When a vacuum-separated HfO₂ (111) slab containing 8 cation planes and constructed from the non-centrosymmetric orthorhombic structure (space group Pca2_1) (polar c axis, optimized in-plane lattice constants, as-cut surface areas used, unpassivated) is calculated with r²SCAN+rVV10 (remark: not checked against measurements), the effective coordination number in cation layer 1 (counted from the polarization's positive face) is 5.7, the effective coordination number in cation layer 2 (counted from the polarization's positive face) is 6.7, the effective coordination number in cation layer 3 (counted from the polarization's positive face) is 6.6, the effective coordination number in cation layer 4 (counted from the polarization's positive face) is 6.6, the effective coordination number in cation layer 5 (counted from the polarization's positive face) is 6.6 and the effective coordination number in cation layer 6 (counted from the polarization's positive face) is 6.6.
When a vacuum-separated ZrO₂ (001) slab containing 3 cation planes and constructed from the non-centrosymmetric orthorhombic structure (space group Pca2_1) (without surface passivation, polar axis along [001], surfaces designated by the film's polarization as cut) is calculated with r²SCAN+rVV10 (remark: not checked against measurements; the film left that phase as it relaxed, and what it became depends on the search), the effective coordination number in cation layer 1 (counted from the polarization's positive face) is 4.7, the effective coordination number in cation layer 2 (counted from the polarization's positive face) is 5.5 and the effective coordination number in cation layer 3 (counted from the polarization's positive face) is 4.7.
When a free-standing (0001) film of 4 cation layers cut from hexagonal (P-3m1) La2O3 (indexed on a 3.9 × 3.9 × 6.1 Å cell, in-plane lattice relaxed, with areas as cut, bare) is calculated with r²SCAN+rVV10 (remark: not checked against measurements), the effective coordination number in cation layer 1 (counted from the surface, mean of both faces) is 4.7 and the effective coordination number in cation layer 2 (counted from the surface, mean of both faces) is 5.9.
When a Pbcn Hf₀.₅Zr₀.₅O₂ (100) slab in vacuum (5 cation layers) (hkl relative to a 4.9 Å × 5.7 Å × 5.2 Å cell, alternating Hf and Zr cation planes, unpassivated) is calculated with r²SCAN+rVV10 (remark: not checked against measurements), the effective coordination number in cation layer 1 (counted from the surface, mean of both faces) is 4.7, the effective coordination number in cation layer 2 (counted from the surface, mean of both faces) is 5.9 and the effective coordination number in cation layer 3 (counted from the surface, mean of both faces) is 5.9.
We ran r²SCAN+rVV10 on a free-standing brookite TiO₂(010) slab with 8 cation layers (9.2 x 5.4 x 5.1 Å reference cell for hkl, uncovered surfaces) (remark: not checked against measurements) and found that its effective coordination number in cation layer 1 (counted from the surface, mean of both faces) is 4.5, its effective coordination number in cation layer 2 (counted from the surface, mean of both faces) is 5.5, its effective coordination number in cation layer 3 (counted from the surface, mean of both faces) is 5.7 and its effective coordination number in cation layer 4 (counted from the surface, mean of both faces) is 5.7.